DFT results

| Crystal | Space group | System | Functional | Remark | Result | experiment |
|---|---|---|---|---|---|---|
| CaMnSb2(101) surface | P4/nmm | 4.0 Å thick | HSE06 | not the ground state | calculated VBM–CBM gap 0.0 eV | - |
| MgPt2In | P4/mmm | - | r2SCAN | - | length of lattice vector a 4.183 angstrom; c-axis length 3.775 angstrom | - |
| LiH2AsOF6 | Imma | neutral H-site vacancy, 44-site supercell | DD-RSH-CAM | doubtful | calculated largest spacing between adjacent energy levels near the Fermi level 10.44 eV | - |
| Zn3PBrI2 | Pm | - | r2SCAN | - | length of lattice vector a 6.881 angstrom; b-axis lattice constant 4.089 angstrom; c-axis length 7.105 angstrom | - |
| tetragonal barium iron arsenide(101) surface | I4/mmm | 3.7 Å thick | PBEsol | - | calculated VBM–CBM gap 0.0 eV | bulk BaFe2As2 (phase not stated): band gap = 0 eV (a metal, no gap) |
| BaRh2In | - | thin (10-10)-oriented layer, ca. 12 Å thick, in the ordered crystal's own setting, outermost Rh sites occupied by Co | r2SCAN | - | D(E) averaged from about 0.2 eV below to about 0.2 eV above EF 0.627 states/eV per atom; electron spin polarization in an energy window around EF -6.84 %; highest spin moment of any atom 2.062 μB | - |
| In2Ga2S3Se3 | Cm | - | mTASK | - | calculated largest spacing between adjacent energy levels near the Fermi level 1.025 eV; calculated energy of the lowest unoccupied state relative to the highest occupied state 1.025 eV | - |
| K2YSbS4 | P2/m | - | WC | - | calculated largest spacing between adjacent energy levels near the Fermi level 1.614 eV; calculated energy of the lowest unoccupied state relative to the highest occupied state 1.614 eV | - |
| Ba3CaAu2O4Cl2 | Pm | - | PBEsol | - | average electron effective mass 0.66 mₑ | - |
| Cs3K2AuAs2(11-20) surface | R-3m | 14.9 Å thick | N12 | - | IP 1.9 eV | - |
| Sn3Ge8Si3 | Cm | Ga incorporated on the Ge sublattice (site 5 of 8), sublattice concentration 1/16 | BEEF-vdW | doubtful: it includes the strain energy of another functional's geometry | substitution energy E_sub -0.1 eV | - |
| Rb2AgCrCl6 | Fm-3m | neutral Ag antisite on the Cr site, 40-site supercell | PBEsol | doubtful | total spin magnetic moment of the cell 9 μB | - |
| Ba4TeI4(010) surface | C2/m | 7.3 Å thick | HSEsol | doubtful: it includes the strain energy of another functional's geometry | γ_surf 0.4 J/m2 | - |
| RbNbS3 | Cmc21 | (010) surface, 18.2 Å film | HSEsol | - | IP 5.0 eV | - |
| ordered Mg0.5Zn0.5S0.5Se0.5(10-10) surface | P63mc | 3.5 Å thick | HSE06 | - | calculated direct band gap 3.859 eV | - |
| CaMgGe(001) surface | P4/nmm | 14.6 Å thick | HSE06 | - | IP 2.3 eV | - |
| CuHfNS | R-3m | - | PET-OMat-S (machine-learned potential) | without LO-TO splitting | maximum zone-center phonon frequency (no LO-TO splitting) 578 1/cm | - |
| AgCd2AlO4 | I-42m | (100) surface, 5.1 Å film | PBEsol | - | γ_surf 1.2 J/m2 | - |
| CaPdZn2Ge | C2 | Au incorporated on the Zn sublattice (5-fold site), sublattice concentration 1/10 | BLYP | doubtful: the cells may differ in a second way, such as a distortion that only some of them made, so their differences needn't come from the stated change | D(E) averaged from about 0.4 eV below to about 0.4 eV above EF 0.418 states/eV per atom | - |
| NbW3S3Se5 | Pm | neutral Se vacancy (site 1 of 5), 24-atom cell, from the pure elements | PET-OMat-S (machine-learned potential) | doubtful: it includes the strain energy of another functional's geometry | E_f 2.6 eV | - |
| Sc2RuIn | P4/mmm | - | PBEsol | - | D(E) averaged from about 0.2 eV below to about 0.2 eV above EF 0.363 states/eV per atom | - |
| Ti5Se4 | I4/m | Ni incorporated on the Ti sublattice (12-fold site), sublattice concentration 1/15 | OFR2 | - | D(E) averaged from about 0.4 eV below to about 0.4 eV above EF 0.775 states/eV per atom | - |
| NiAuSn6(100) surface | C2/m | 9.4 Å thick | HSE06 | - | D(E) averaged from about 0.2 eV below to about 0.2 eV above EF 0.281 states/eV per atom | - |
| Zr2Nb | P4/nmm | (100) surface, 8.3 Å film | r²SCAN+SOC | - | workfunction 3.2 eV | - |